Simulation summary

LAK on r2SCAN geometries predicts that an O atom (bonded to 1 In and 2 Ga; 3.08 Å from the defect) at an O vacancy holding one H (charge -1; as H on metal; the missing O was bonded to 2 In and 2 Zn; nearest metals Zn at 1.8 Å, In at 2.1 Å, Zn at 2.1 Å, In at 2.4 Å and Ga at 3.3 Å) in amorphous phase of InGaZnO4 (270 K/ps quench) (remark: such values missed their lab check; a learned potential made the glass; it may ionize in a larger cell; metals trap two of the electrons, and in HSE06 such forms are almost never as stable as charge +1) has a ¹⁷O quadrupole coupling C_Q (eQV_zz/h) of 4.64 MHz. PBEsol gives wurtzite-structure GaN with an overall cation-site Sc fraction of 41.7% and the dopants placed only in every other basal plane (stress-free, Ga28Sc20N48 cell, single domain) (remark: not checked against measurements) a stiffness tensor element c11 of 265 GPa, a stiffness tensor element c12 of 123 GPa, a stiffness tensor element c13 of 118 GPa, a stiffness tensor element c33 of 220 GPa and a stiffness tensor element c44 of 57 GPa. HSE06 predicts that H_F in alpha-aluminum fluoride in R-3c, no. 167 has a maximum stable charge state, q_max of 2 e and a lowest stable defect charge state of 0.00 e. ωB97X-D3(BJ) predicts that gaseous ZnCl2(NHMe2) (name: dichloro(dimethylamine)zinc) has a Zn–Cl distance (center to ligand) of 2.148 Å, a Zn-N internuclear distance of 2.097 Å, a Cl–Zn–Cl angle of 147 degrees, a min ∠Cl-Zn-N of 106 degrees and a largest chlorine–zinc–nitrogen bond angle of 107 degrees. rev-vdW-DF2 predicts that the reaction SiCl2(CH3)2* → SiCl(CH3)2* + Cl* on Ni(111) (remark: this method missed its lab check; further bonds break past the saddle) has an activation energy from the adsorbed reactant of 0.48 eV and a transition-state energy referenced to the vapor-phase reactant of -0.06 eV. scalar-relativistic r2SCAN gives a single gas-phase pair of neutral Fe and Lu atoms (lowest electronic state found, classical scattering by the repulsive part of the potential, by centre-of-mass energy) (remark: not checked against measurements) a MTCS at 100 eV of 3.76 Å², a MTCS at 300 eV of 2.51 Å², a MTCS at 1000 eV of 1.49 Å² and a MTCS at 3000 eV of 0.828 Å². a collision-limit estimate on r2SCAN-D4//PBE0-D3(BJ) predicts that the gas-phase reaction GeCl2(OH)2 → GeCl2(OH) + OH (remark: not checked against measurements) has a maximum possible log10 k∞ at 200 °C, k∞ in s⁻¹ of -25.4, a maximum possible log10 k∞ at 300 °C, k∞ in s⁻¹ of -17.8 and a maximum possible log10 k∞ at 400 °C, k∞ in s⁻¹ of -12.4. r2SCAN-D4//ωB97X-D3(BJ) predicts that electron-attachment-induced dissociation of gaseous CuF into Cu⁻ and a neutral fluorine atom (remark: not checked against measurements) has a thermochemical threshold at 0 K of 2.95 eV. ωB97M-V//r2SCAN+rVV10 predicts that the reaction Ga* + 3 F* + 3 Al(CH3)3(g) → Ga(CH3)3(g) + 3 AlF(CH3)2(g) at the added Ga atom (originally bonded to 6 F) on GaF3(01-12) with one added GaF3 unit (2.01 nm² cell) (remark: r2SCAN+rVV10 missed its lab check on which materials etch) has an overall reaction energy, normalized per atom removed of -0.74 eV. r2SCAN+rVV10 predicts that an inhibitor layer of CF3COOH (bound by CF3COOH + OH* → C2O2F3* + H2O) on a-SiO2 with a surface OH coverage of 4.1 per nm² (1.45 nm² cell, 0.7 molecules per nm²) (remark: one patch of a glass that a learned potential made; the slab has a lower form) has a mean d_O-Si at the adsorbate-surface interface of 1.67 Å, a mean Bader (QTAIM) charge of a molecule's largest adsorbed fragment of -0.86 e and a shift in the slab cell's dipole moment on inhibitor coverage, relative to the uninhibited surface (positive end towards vacuum counted as positive) of -0.33 e Å. HSE06 ΔSCF on r2SCAN+rVV10 geometries predicts that a surface Al atom (bonded to 4 O, and to C of the adsorbate; 1.5 Å below the adsorbate-free surface's top heavy atom) beside reacted AlMe3 (split into C2H6Al (on O) and CH3 (on Al)) on amorphous Al2O3 surface at a coverage of 7.2 OH per nm² (coverage 0.90 per nm²) (remark: its lab check passed, but had no case like this; one small patch, and a learned potential made the glass; the surface is metastable, as it has a lower form; its calibration, in a metal, may not carry over; other products may be lower) has a BE(Al 2p3/2) relative to E_vac of the surface prior to adsorption (single-line experimental calibration) of 78.90 eV. r2SCAN+rVV10 gives O3/Si0.5Ge0.5(100)-p(2×2), bare surface, buckled dimers (coverage 0.82 per nm², intact) (remark: this method missed its lab check; one random arrangement of the alloy; at best metastable, as a reacted form is lower in r2SCAN+rVV10) an adsorption energy E_ads (negative = exothermic) of -4.51 eV.